r2SCAN+U run on Na3Sr2UO6 (#12) finished: ΔHf = -2.79 eV per atom
r2SCAN+rVV10 run on NaGeAs3 (#11) finished: ΔHf = -0.22 eV per atom
r2SCAN meta-GGA run on Hf5ZnSn3 (P63/mcm) finished: ΔHf = -0.45 eV per atom
r2SCAN+rVV10 run on Cs4V2S7 (#12) finished: ΔHf = -1.32 eV per atom